According to DFT (LDA), In4Sb2Te9 in C2/m (remark: doubtful: it includes the strain energy of another functional's geometry) has a formation energy referenced to the P-3m1 phases of Sb2Te3 and In2Te3 of -16.31 meV/atom.
According to mBEEF, InSb5Te9 in P31m (remark: doubtful: it includes the strain energy of another functional's geometry) has a formation energy referenced to the P-3m1 phases of Sb2Te3 and In2Te3 of -5.580 meV/atom.